Within r²SCAN, orthorhombic Co2CaGeN (space group Cmcm, #63) is found to have a plasma frequency of 2.81 eV, a rms Fermi velocity of 3.59 ×10⁵ m/s, a resistivity times mean free path of 23.4 ×10⁻¹⁶ Ω m², a lowest plasma frequency of 2.41 eV, a highest plasma frequency of 2.99 eV and a resistivity times mean free path along best axis of 20.2 ×10⁻¹⁶ Ω m².